With DFT-r2SCAN, we obtain for rhombohedral La3Ni2Al7 [R-3m, no. 166] a ratio of absorption cross-section to particle volume for a small sphere suspended in water at wavelengths of 400 to 700 nm of 13 μm²/μm³ and a ratio of absorption cross-section to particle volume for a small sphere suspended in water at wavelengths of 700 to 1350 nm of 4.8 μm²/μm³.
With DFT-r2SCAN, we obtain for monoclinic Ba3Ag2Au4 [C2/m, no. 12] a ratio of absorption cross-section to particle volume for a small sphere suspended in water at wavelengths of 400 to 700 nm of 28 μm²/μm³ and a ratio of absorption cross-section to particle volume for a small sphere suspended in water at wavelengths of 700 to 1350 nm of 9.4 μm²/μm³.
With DFT-r2SCAN, we obtain for trigonal Ta2C [P-31m, no. 162] a ratio of absorption cross-section to particle volume for a small sphere suspended in water at wavelengths of 400 to 700 nm of 12 μm²/μm³ and a ratio of absorption cross-section to particle volume for a small sphere suspended in water at wavelengths of 700 to 1350 nm of 5.4 μm²/μm³.
Calculations on trigonal Ti6NbMo2 [P-3m1, no. 164] with DFT-r2SCAN yield a ratio of absorption cross-section to particle volume for a small sphere suspended in water at wavelengths of 400 to 700 nm of 14 μm²/μm³ and a ratio of absorption cross-section to particle volume for a small sphere suspended in water at wavelengths of 700 to 1350 nm of 4.2 μm²/μm³.